r2SCAN+rVV10 with HSE06 band edges gives hafnium dihydride (101) [I4/mmm] on lanthanum indate (110) [Pnma] (remark: this method failed a lab check: a barrier's change between two metals on one substrate) an electron barrier of 1.03 eV and a hole barrier of 3.32 eV.